First-principles data

[PBEsol+SOC] plutonium ruthenium carbide (PuRu3C) (Pm-3m): average DOS within approximately ±0.2 eV of the Fermi level = 1.546 states/eV per atom, maximum site-projected spin moment = 3.940 Bohr magnetons, largest absolute orbital contribution to an atom's magnetic moment = 2.846 Bohr magnetons